Computed values

According to mTASK, a substitutional O impurity at the F site (O_F) in trigonal NaSrGaF₆ [P312] (with 16.7% oxygen) has a total magnetization of the cell of 1 Bohr magnetons and a largest atomic spin magnetic moment of 0.796 Bohr magnetons.
At the DFT (PBEsol) level, trigonal GaBAs₂(112̄0) surface [P3m1] (14.6 Å slab) shows a calculated band-gap energy of 0.00 eV.
At the r2SCAN meta-GGA level, a substitutional Mn impurity at the Ag site (Mn_Ag) (site 1 of 3) in tetragonal Ag₆TaNbTe₈ [P4̄m2] (site fraction 1/12) shows an a-axis lattice constant of 9.086 Å, a unit-cell parameter c of 6.400 Å, an average bond length at the dopant site (4 nearest neighbors) of 2.685 Å and a per-atom volume change ΔV/V0 of -0.607 %.
At the HSE06 hybrid DFT level, a substitutional W impurity at the Sn site (W_Sn) in tetragonal strontium orthostannate (Sr₂SnO₄) [P4₂/ncm] (site fraction 1/4) shows an a-axis lattice constant of 5.761 Å, a unit-cell parameter c of 12.43 Å, an average bond length at the dopant site (6 nearest neighbors) of 2.034 Å and a per-atom volume change ΔV/V0 of -0.618 %.
At the HSE06 hybrid DFT level, W substituting for Nb in NbCoGe [F-43m] (1 in 8) (remark: doubtful) shows a total magnetization of the cell of 0.250 Bohr magnetons and a largest atomic spin magnetic moment of 0.089 Bohr magnetons.
At the DFT (PBEsol) level, tetragonal YIr₄Ga₆ [I4̄2m] shows a lowest ω_opt(Γ) (< 0 if imaginary) of 63.92 1/cm.
At the DFT (PBEsol) level, a substitutional Sn impurity at the As site (Sn_As) in rhombohedral Sc₈As₃SeS₄ [R3̄m] (site fraction 1/6) shows a density of electronic states g(E) within roughly 0.4 eV on either side of the Fermi level of 0.413 states/eV per atom.
At the DFT (PBEsol) level, orthorhombic VSnS₄(110) surface [Imma] (9.8 Å slab) (remark: doubtful) shows a near-EF spin polarization of 59.33 %.
At the HISS+SOC level, the (100) surface of AlBiO4 [Cmmm] (9.7 Å film) (remark: doubtful: it includes the strain energy of another functional's geometry) shows a γ_surf of 2.33 J m-2.
According to HSE06 hybrid DFT, SrCaNi4F12 [C2/m] (remark: doubtful: it includes the strain energy of another functional's geometry) has an alloy formation enthalpy from the P3̄1m parent compounds SrNi₂F₆ and CaNi₂F₆ of 5.110 meV atom⁻¹.
At the PET-MAD-S 1.6 (machine-learned potential) level, Cd substituting for Au (5-fold site) in Sr2Au3Ga4Bi [C222] (1 in 9) shows a ΔE_sub of 0.96 eV.
At the r2SCAN meta-GGA level, monoclinic Ta₂Pt₄Ni₃(001) surface [C2/m] (22.6 Å slab) shows a workfunction of 4.79 eV.
According to DFT (PBEsol), trigonal Sr₂NiCu₃Si₂(112̄0) surface [P3m1] (6.1 Å slab) has a density of electronic states g(E) within roughly 0.2 eV on either side of the Fermi level of 0.697 states/eV per atom.
According to DD-r2SCANH, a substitutional S impurity at the P site (S_P) (site 2 of 3) in triclinic Cu₄P₃Se₄ [P1̄] (site fraction 1/12) (remark: doubtful) has a calculated max. energy gap near EF of 1.066 eV.
At the r2SCAN meta-GGA level, monoclinic Ba₂GeO₂Te₂ [P2₁/m] (remark: doubtful) shows a hole effective mass (harmonic mean over directions) of 0.821 m0.
According to r2SCAN+D3(BJ)-ATM, triclinic Ti₂Pt₂S₆TeSe [P1] has a formation energy per atom of -0.95 eV per atom.